DFT results

Task: estimate the r2SCAN+D4 result for ScSbS₃ in P2₁/m.
Answer: magnetic moment 0.0 μB per atom

Task: estimate the r²SCAN result for ZrPt8 in I4/mmm.
Answer: magnetic moment 0.0 μB per atom

Q: What does r²SCAN give for La₂Ir₃Ge₅ in Ibam?
A: The magnetic moment is 0.0 μB per atom.

Task: estimate the r²SCAN result for Co₃Pd₈ in C2/m.
Answer: magnetic moment 0.8 μB per atom

Q: What does HSE06+D3 give for Ho₂GeBr₂ in R-3m (remark: 4f moments left out)?
A: The magnetic moment is 0.0 μB per atom.

Q: What does r2SCANh give for Sc₂GeTe₄ in C2/m?
A: The magnetic moment is 0.0 μB per atom.

Q: What does r2SCANh give for YPaTe₄ in R-3m?
A: The magnetic moment is 0.0 μB per atom.

Q: What does r²SCAN give for Mg₅Ta₃N₈ in R-3m?
A: The magnetic moment is 0.0 μB per atom.

Task: estimate the r2SCAN+U result for Cr2O(PO4) in Pnma.
Answer: magnetic moment 0.0 μB per atom

Q: What does HSE06 give for beta-MgMoO4 in C2/m?
A: The magnetic moment is 0.0 μB per atom.

Q: What does r²SCAN give for Y3Ga3Si in Imm2 (remark: the magnetic order is undecided)?
A: The magnetic moment is 0.1 μB per atom.

Q: What does r²SCAN give for Na4Sn in R-3m?
A: The magnetic moment is 0.0 μB per atom.

Task: estimate the r²SCAN result for ScInO3 in R-3.
Answer: magnetic moment 0.0 μB per atom

Task: estimate the r2SCAN+U result for ErCu6O8Cl in Fm-3m (remark: 4f moments left out).
Answer: magnetic moment 0.2 μB per atom

Q: What does r²SCAN give for Sc5SbTe4 in R-3m?
A: The magnetic moment is 0.0 μB per atom.

Q: What does r2SCAN+rVV10 give for Ca₆SnO₈ in Fm-3m?
A: The magnetic moment is 0.0 μB per atom.

Q: What does r2SCANh give for Al6Ge5 in R-3c?
A: The magnetic moment is 0.0 μB per atom.

Q: What does PBEsol give for BaLaBi in I4/mmm?
A: The magnetic moment is 0.0 μB per atom.

Task: estimate the rev-vdW-DF2 result for CdI2-type germanium diiodide.
Answer: magnetic moment 0.0 μB per atom

Task: estimate the r²SCAN result for Sr₃Nb₂O₇ in Cmcm.
Answer: magnetic moment 0.0 μB per atom

Task: estimate the r²SCAN result for KGdS2 in R-3m.
Answer: magnetic moment 0.0 μB per atom

Q: What does r²SCAN give for L10 PdZn in P4/mmm?
A: The magnetic moment is 0.0 μB per atom.

Q: What does r²SCAN give for AgTe₂ in Pa-3?
A: The magnetic moment is 0.0 μB per atom.

Q: What does r2SCAN+rVV10 give for anti-Th3P4-type Tb₄Bi₃ (remark: 4f moments left out)?
A: The magnetic moment is 0.4 μB per atom.